Computed values

Calculations on a MoSSe/HfS2 heterobilayer with HSE06 with r2SCAN's spin-orbit shift yield a calculated Eg(HfS2) of 2.01 eV and a calculated Eg(MoSSe) of 1.94 eV.
Calculations on the LaMg3(110) [Fm-3m]/NiMnSb(110) [F-43m] interface with r2SCAN+rVV10 yield a W_sep of 2.32 J m⁻², a shortest distance across the interface of 2.56 angstrom and a contact potential difference Φ(LaMg3) − Φ(NiMnSb) of -0.803 eV.